DFT results

Task: estimate the r2SCAN on r2SCAN+rVV10 geometries result for a surface Ta atom (bonded to 5 N, and to C of the adsorbate; 0.6 Å below the adsorbate-free surface's top heavy atom; one of 2 alike) beside intact adsorbed acetylacetone (enol) on bare cubic TaN(100), distorted (coverage 0.65 per nm²) (remark: the thin slab distorts; the surface is metastable, as it has a lower form; at best metastable, as a reacted form is lower).
Answer: Bader atomic charge q(Ta) in the electronic ground state 1.94 e, final-state Bader charge of Ta, including the core-hole charge 1.42 e and initial-state ΔBE(Ta 4f7/2) range across like atoms (max − min) 0.15 eV

Q: What does r²SCAN give for a Ta atom (bonded to 6 N at 2.17 to 2.38 Å and 1 Ta at 2.82 Å; 4.3 Å into the electrode from the electrode's outer plane) in a stack of monoclinic HfO2(001) between TaN(001) electrodes (remark: one small model of the interface; the stack has a lower, rebuilt form)?
A: The net atomic charge of Ta from Bader analysis of the ground state is 1.72 e.

Task: estimate the r²SCAN result for Ta_Ti substitutional defect in amorphous TiN (mean value over the sites sampled) (remark: a learned potential made the glass).
Answer: atoms-in-molecules (AIM) charge on Ta 1.86 e, Bader atomic volume of Ta 13.3 Å3, magnetic moment of Ta 0.0 μ_B and nearest-neighbor distance of Ta 2.04 Å

Task: estimate the r2SCAN+rVV10 result for one Ta atom on a perfect, vacancy-free 1T-SnS2 ML sheet (freestanding) (at its landing site).
Answer: atoms-in-molecules (AIM) charge on Ta 1.63 e, Hirshfeld magnetic moment of Ta 0.28 μ_B, net spin moment 1 μ_B, nearest-neighbour Ta–S distance 2.33 Å and nearest-neighbour Ta–Sn distance 2.82 Å

Q: What does r²SCAN give for interstitial Ta (Ta_i) diffusion in ZrN (zirconium nitride) (Fm-3m)?
A: The Bader charge on Ta in the most stable configuration is 0.80 e, the magnetic moment of the tantalum atom in the minimum-energy configuration is 0.0 μ_B, the relaxation volume in the lowest-energy state is 27.7 Å3, the closest Ta-N contact in the lowest-energy structure is 2.03 Å and the closest Ta-Zr contact in the lowest-energy structure is 2.30 Å.

Q: What does r2SCAN on r2SCAN+rVV10 geometries give for a Ta atom (in Cl2Ta; bonded to 2 Cl, and to 3 O of the surface) of the adsorbed product of the step O-H* + (O)2TaCl3* → (O)3TaCl2* + HCl (earlier: TaCl5 binds at O-H and loses Cl as HCl, then the grafted group loses Cl as HCl to another O-H) on OH-terminated amorphous SiO2 (4.1 OH nm⁻²) (areal coverage of 0.69 per square nanometer) (remark: one small patch, and a learned potential made the glass; the surface is metastable, as it has a lower form; the product may have lower forms)?
A: The Bader atomic charge q(Ta) in the electronic ground state is 2.78 e, the final-state Bader charge of Ta, including the core-hole charge is 2.60 e and the screening electrons gained by the adsorbate with the core hole (Bader count, which overstates charge transfer) is 0.69.

Task: estimate the r2SCAN on r2SCAN+rVV10 geometries result for a surface Ta atom (bonded to 10 Ta, and to O and C of the adsorbate; level with the adsorbate-free surface's top heavy atom) beside reacted acetic acid (split into C2H3O (on Ta) and OH (on Ta)) on pristine Ta(110) (areal coverage of 0.81 per square nanometer) (remark: other products may be lower).
Answer: Bader atomic charge q(Ta) in the electronic ground state 0.35 e and final-state Bader charge of Ta, including the core-hole charge -0.36 e

Q: What does r2SCAN+rVV10 give for one Ta atom on free-standing pristine monolayer 1H-WS2 (where it lands)?
A: The atoms-in-molecules (AIM) charge on Ta is 0.92 e, the Hirshfeld magnetic moment of Ta is 2.83 μ_B, the net spin moment is 5 μ_B, the nearest-neighbour Ta–S distance is 2.39 Å and the nearest-neighbour Ta–W distance is 3.06 Å.

Task: estimate the r2SCAN on r2SCAN+rVV10 geometries result for a Ta atom (bonded to 5 Cl, and to O of the surface) of intact adsorbed TaCl5 on amorphous Al2O3 with 7.2 F per nm² (coverage 0.90 per nm²) (remark: one small patch, and a learned potential made the glass; the surface is metastable, as it has a lower form; a bond of the surface opens).
Answer: Bader atomic charge q(Ta) in the electronic ground state 2.59 e, final-state Bader charge of Ta, including the core-hole charge 2.35 e and screening electrons gained by the adsorbate with the core hole (Bader count, which overstates charge transfer) 0.31

Q: What does r2SCAN on r2SCAN+rVV10 geometries give for a Ta atom (bonded to 5 O) of gaseous pentamethoxotantalum (Ta(OMe)5) (isolated gas-phase molecule)?
A: The Bader atomic charge q(Ta) in the electronic ground state is 2.86 e and the final-state Bader charge of Ta, including the core-hole charge is 2.72 e.

Task: estimate the r²SCAN result for an excess Ta atom in non-crystalline Ta50N32O18 (geometry-optimized from the largest cavities, site average) (remark: a learned potential made the glass).
Answer: QB(Ta) at the TS of the lowest-Ea hop 2.09 e, atomic volume of Ta from Bader analysis, saddle point of the easiest hop 13.1 Å3, atomic magnetic moment of Ta at the saddle of the minimum-barrier hop 0.0 μ_B and distance from Ta to its nearest atom at the easiest hop's saddle 1.94 Å

Q: What does r²SCAN give for substitutional Ta on the W site at a stacking fault on the (110) plane in WSi2 (tungsten disilicide) (I4/mmm) (displacement vector 1/4[1-11])?
A: The QTAIM charge of Ta in the site adjacent to the fault plane is 0.80 e, the distance between tantalum and its closest atom, for Ta on the site nearest the fault plane is 2.595 Å, the Bader charge of Ta far from the fault is 0.79 e, the nearest-neighbor distance of Ta far from the fault is 2.611 Å and the defect relaxation volume away from the fault, in the bulk-like region is 2.8 Å3.